Q: What does r2SCAN with HSE06 band edges + a hydrogenic model with r2SCAN's band mass give for Si substituting for Al in InAl3P4 (#215) (an ordered alloy, in the growth that favours it most, with chemical potentials relative to the elements of 0 eV for Si and -1.13 eV for Al) (remark: not checked against measurements)?
A: The ΔEf(q = 0) with the Fermi energy at the VBM is 1.22 eV.

Task: estimate the r2SCAN with HSE06 band edges result for Er substituting for Zn in MgZn3Se4 (#215) (an ordered alloy, in the growth that favours it most, with chemical potentials relative to the elements of -2.82 eV for Er and 0 eV for Zn) (remark: the guest's 4f shell is frozen; not checked against measurements).
Answer: ΔEf(q = +1) with the Fermi energy at the VBM -0.53 eV, ΔEf(q = -1) with the Fermi energy at the VBM 5.20 eV and ΔHf (EF = E_VBM + Eg/2) 0.79 eV

Q: What does r2SCAN with HSE06 band edges give for Sn substituting for Ga in GaAl3P4 (#215) (an ordered alloy, in the growth that favours it most, with chemical potentials relative to the elements of 0 eV for Sn and -0.94 eV for Ga) (remark: not checked against measurements)?
A: The ΔEf(q = +1) with the Fermi energy at the VBM is -1.09 eV, the ΔEf(q = -1) with the Fermi energy at the VBM is 3.77 eV and the ΔHf (EF = E_VBM + Eg/2) is 0.06 eV.

Task: estimate the r2SCAN with HSE06 band edges result for a C interstitial defect in zinc selenide (ZnSe) (in the growth that favours it most, with chemical potentials relative to the elements of 0 eV for C) (remark: a lower state may be missing; not checked against measurements).
Answer: ΔEf(q = -2) with the Fermi energy at the VBM 9.93 eV

Q: What does r2SCAN with HSE06 band edges give for Nb on Al's site in rhombohedral LaAlO3 (R-3c) (in the growth that favours it most, with chemical potentials relative to the elements of 0 eV for Nb and -1.91 eV for Al) (remark: not checked against measurements)?
A: The ΔEf(q = +2) with the Fermi energy at the VBM is -6.28 eV, the ΔEf(q = +1) with the Fermi energy at the VBM is -2.26 eV, the ΔEf(q = 0) with the Fermi energy at the VBM is 2.25 eV, the ΔEf(q = -1) with the Fermi energy at the VBM is 7.19 eV and the ΔHf (EF = E_VBM + Eg/2) is -0.96 eV.

Q: What does r2SCAN+rVV10 with HSE06 band edges give for a Ru interstitial defect in MgZnSe2 (#115) (an ordered alloy, in the growth that favours it most, with chemical potentials relative to the elements of 0 eV for Ru) (remark: a lower state may be missing; an unsure finite-size correction; not checked against measurements)?
A: The ΔEf(q = +3) with the Fermi energy at the VBM is 0.91 eV.

Task: estimate the r2SCAN with HSE06 band edges result for Pd on Ga's site in GaAl7N8 (Cm) (an ordered alloy, in the growth that favours it most, with chemical potentials relative to the elements of -1.05 eV for Pd and -0.27 eV for Ga) (remark: an unsure finite-size correction; not checked against measurements).
Answer: ΔEf(q = -3) with the Fermi energy at the VBM 17.08 eV

Q: What does r2SCAN+rVV10 with HSE06 band edges give for Ge substituting for Al in GaAlSb2 (#115) (an ordered alloy, in the growth that favours it most, with chemical potentials relative to the elements of 0 eV for Ge and -0.48 eV for Al) (remark: not checked against measurements)?
A: The ΔEf(q = +1) with the Fermi energy at the VBM is -0.06 eV, the ΔEf(q = -1) with the Fermi energy at the VBM is 2.41 eV and the ΔHf (EF = E_VBM + Eg/2) is 0.48 eV.

Q: What does r2SCAN with HSE06 band edges give for Ag on Zn's site in MgZn7Se8 (F-43m) (an ordered alloy, on the 4b site with 4 Se neighbours at a mean 2.47 Å, in the growth that favours it most, with chemical potentials relative to the elements of -0.18 eV for Ag and -1.66 eV for Zn) (remark: not checked against measurements)?
A: The ΔEf(q = -1) with the Fermi energy at the VBM is 1.55 eV and the ΔHf (EF = E_VBM + Eg/2) is 0.30 eV.

Task: estimate the r2SCAN with HSE06 band edges result for Cr substituting for Si in silicon carbodiimide nitride (Si2CN4) (#41) (with chemical potentials relative to the elements of -1.75 eV for Cr and -2.98 eV for Si) (remark: the host itself is unstable; the chemical potentials are unsure; an unsure finite-size correction; not checked against measurements).
Answer: ΔEf(q = -3) with the Fermi energy at the VBM 15.23 eV

Q: What does r2SCAN with HSE06 band edges give for Ag on Al's site in ScAl7N8 (Cm) (an ordered alloy, on the 2a site with 4 N neighbours at a mean 1.91 Å, in the growth that favours it most, with chemical potentials relative to the elements of 0 eV for Ag and -2.23 eV for Al) (remark: the host itself is unstable; the chemical potentials are unsure; the defect may not keep this charge in a larger cell; an unsure finite-size correction; not checked against measurements)?
A: The ΔEf(q = +3) with the Fermi energy at the VBM is 4.50 eV.

Task: estimate the r2SCAN with HSE06 band edges result for Ce substituting for Mg in normal spinel magnesium aluminate (with chemical potentials relative to the elements of 0 eV for Ce and 0 eV for Mg) (remark: not checked against measurements).
Answer: ΔEf(q = +2) with the Fermi energy at the VBM -5.76 eV, ΔEf(q = +1) with the Fermi energy at the VBM -2.81 eV, ΔEf(q = 0) with the Fermi energy at the VBM 3.83 eV and ΔHf (EF = E_VBM + Eg/2) 0.78 eV